Computed values

1. V8W (I4/mmm), (100) surface, 8.9 Å film: r2SCAN nearest-neighbor distance averaged over all atoms 2.518 Å, film thickness (nucleus to nucleus) 7.197 Å, shortest nearest-neighbor distance 2.458 Å
2. (11-20) SnAuNiSb surface (No. 156), slab thickness = 4.1 Å: r2SCAN nearest-neighbor distance averaged over all atoms 2.529 Å, film thickness (nucleus to nucleus) 2.760 Å, shortest nearest-neighbor distance 2.468 Å
3. BaPtAuBi2 (P21/m), (100) surface, 10.0 Å film: r2SCAN nearest-neighbor distance averaged over all atoms 2.897 Å, film thickness (nucleus to nucleus) 8.235 Å, shortest nearest-neighbor distance 2.699 Å
4. (001) IrPTe surface (No. 198), slab thickness = 6.0 Å: HSE06 nearest-neighbor distance averaged over all atoms 2.363 Å, film thickness (nucleus to nucleus) 4.584 Å, shortest nearest-neighbor distance 2.275 Å
5. (100) CoWZrSi2 surface (No. 119), slab thickness = 3.7 Å: PBEsol nearest-neighbor distance averaged over all atoms 2.423 Å, film thickness (nucleus to nucleus) 3.053 Å, shortest nearest-neighbor distance 2.326 Å
6. (100) OsK2CsO4 surface (No. 119), slab thickness = 16.0 Å: r2SCAN nearest-neighbor distance averaged over all atoms 2.191 Å, film thickness (nucleus to nucleus) 14.67 Å, shortest nearest-neighbor distance 1.794 Å
7. BiSb2Te4 (No. 166), free-standing 2D crystal, 2L: r2SCAN+D3(BJ) nearest-neighbor distance averaged over all atoms 3.063 Å, thickness t measured between outermost atomic centres 23.79 Å, mean spacing of neighbouring layers 13.20 Å
8. In2AlPSb2 (I-4m2), (100) surface, 4.4 Å film: HSE06 nearest-neighbor distance averaged over all atoms 2.567 Å, film thickness (nucleus to nucleus) 4.147 Å, shortest nearest-neighbor distance 2.475 Å